DFT-r2SCAN gives β-phase Ga₂O₃ (C2/m) doped on Ga sites to Hf/(Hf + Ga) = 2.5 at.% (9.5×10²⁰ Hf atoms/cm³) (periodic array of neutral dopants, site beside 6 O, at the undoped r2SCAN lattice, site symmetry m) (remark: not checked against measurements) a mean nearest-neighbour distance of hafnium of 2.067 Å, a minimum nearest-neighbour distance of Hf of 2.003 Å, a largest first-shell Hf–neighbor separation of 2.142 Å, a displacement of the Hf atom from its ideal lattice site of 0.08 Å and an average first-nearest-neighbor (1NN) distance at the host site prior to substitution of 1.998 Å.